Calculated properties

At the r²SCAN level, a neutral boron vacancy (site 2 of 2) in TiNbB2 [#38] (28-atom cell) shows a largest host-atom relaxation distance of 0.154 Å.